Formula & Case & Method & Remark & Energy of adsorption before the reaction step (negative if bound) [eV] & Reaction energy ΔE = E(separated products) − E(separated reactants) [eV] \\
\hline
amorphous SiO$_2$ surface with an F coverage of 4.1 nm⁻² & ligand transfer F* + AlCl(CH3)2 → Cl* + AlF(CH3)2, which hands Cl to a top Si atom (originally bonded to 3 O and 1 F), surface unit cell of 1.45 nm² & rev-vdW-DF2//r2SCAN+rVV10 & not checked against measurements; one patch of a glass that a learned potential made & -0.65 & 0.28 \\